First-principles data

Se3 Te1 Ti1 Zr1 (#6), neutral V_Se center (site 3 of 6), 24-atom cell, from the pure elements; r2SCAN+D3(BJ); defect formation energy 3.60 eV